First-principles data

Q: What does r2SCAN+rVV10 give for amorphous germanium-arsenic-selenium (43 at.% Ge, 17 at.% As and 40 at.% Se) (remark: a learned potential made the glass; this method failed its lab check; its conductivities tend to be low)?
A: The 100 K thermal conductivity by the Allen-Feldman (AF) method is 0.171 W/(m·K), the 150 K thermal conductivity by the Allen-Feldman (AF) method is 0.184 W/(m·K), the 200 K thermal conductivity by the Allen-Feldman (AF) method is 0.190 W/(m·K), the 250 K thermal conductivity by the Allen-Feldman (AF) method is 0.193 W/(m·K), the 400 K thermal conductivity by the Allen-Feldman (AF) method is 0.196 W/(m·K) and the 500 K thermal conductivity by the Allen-Feldman (AF) method is 0.197 W/(m·K).

Q: What does r2SCAN+rVV10 give for a-Al21.6Hf18.4O41.4N18.6 (remark: a learned potential made the glass)?
A: The mean Born charge of Al is 2.86 e, the mean Born charge of Hf is 4.62 e, the mean Born charge of N is -2.77 e and the mean Born charge of O is -2.30 e.

Q: What does r2SCAN with HSE06's shift give for amorphous germanium-antimony-tellurium-sulfur (23 at.% Ge, 20 at.% Sb, 19 at.% Te and 38 at.% S) (remark: a learned potential made the glass)?
A: The n(1550 nm) is 3.347.

Task: estimate the r2SCAN+rVV10 result for a-Si22.6K12.6B3.3Na3.3O58.2 (remark: a learned potential made the glass).
Answer: constant-volume specific heat (harmonic approximation, 500 K) 0.941 J g⁻¹ K⁻¹ and constant-volume specific heat (harmonic approximation, 600 K) 0.991 J g⁻¹ K⁻¹

Task: estimate the r2SCAN+rVV10 result for a-Al21.6P8.9Si5O64.5 (remark: a learned potential made the glass).
Answer: κ_min (Cahill-Pohl, 300 K) 1.2 W/(m·K), high-temperature amorphous limit of thermal conductivity (Cahill–Pohl) 1.5 W/(m·K), P-wave velocity VP 6.55 km/s and S-wave velocity 3.75 km/s

Q: What does HSE06 give for the Au interstitial (Au_i) in a-TiO2 (mean over sites) (remark: this method missed its lab check; a learned potential made the glass)?
A: The vertical charge transition level above the VBM, charge +1 to +2 is 0.47 eV and the vertical (Franck–Condon) +1 → +2 transition level below the CBM is 3.77 eV.

Task: estimate the r2SCAN result for Mg7Cu3 metallic glass (remark: a learned potential made the glass; this method failed its lab check).
Answer: thermal conductivity at 600 K 23.3 W/(m·K)

Task: estimate the r2SCAN result for a-Si26.1Al5.6La3.1O65.2 (remark: a learned potential made the glass).
Answer: theoretical bandgap with tail states 4.296 eV

Task: estimate the r2SCAN+rVV10 result for a-Zr17.2Ta8.6Hf6.1O68.1 (remark: a learned potential made the glass).
Answer: volumetric mass density 7.05 g/cc

Task: estimate the r2SCAN+rVV10 result for a-GeAs2Te2 (remark: a learned potential made the glass).
Answer: constant-volume specific heat (harmonic approximation, 100 K) 0.192 J g⁻¹ K⁻¹, constant-volume specific heat (harmonic approximation, 150 K) 0.224 J g⁻¹ K⁻¹, constant-volume specific heat (harmonic approximation, 200 K) 0.238 J g⁻¹ K⁻¹, constant-volume specific heat (harmonic approximation, 250 K) 0.246 J g⁻¹ K⁻¹, constant-volume specific heat (harmonic approximation, 300 K) 0.250 J g⁻¹ K⁻¹ and constant-volume specific heat (harmonic approximation, 400 K) 0.255 J g⁻¹ K⁻¹

Q: What does r2SCAN with HSE06's shift give for amorphous Ge25Se38Te37 (remark: a learned potential made the glass; this method failed a lab check: Tauc gap, between like materials)?
A: The theoretical Eg (Tauc) is 1.008 eV.

Q: What does r2SCAN give for iron-nickel-phosphorus metallic glass (69 at.% Fe, 17 at.% Ni and 14 at.% P) (remark: a learned potential made the glass; some cells are partly ordered)?
A: The constant-volume specific heat (harmonic approximation, 100 K) is 0.249 J g⁻¹ K⁻¹, the constant-volume specific heat (harmonic approximation, 150 K) is 0.339 J g⁻¹ K⁻¹, the constant-volume specific heat (harmonic approximation, 200 K) is 0.387 J g⁻¹ K⁻¹, the constant-volume specific heat (harmonic approximation, 250 K) is 0.414 J g⁻¹ K⁻¹, the constant-volume specific heat (harmonic approximation, 300 K) is 0.430 J g⁻¹ K⁻¹ and the constant-volume specific heat (harmonic approximation, 400 K) is 0.447 J g⁻¹ K⁻¹.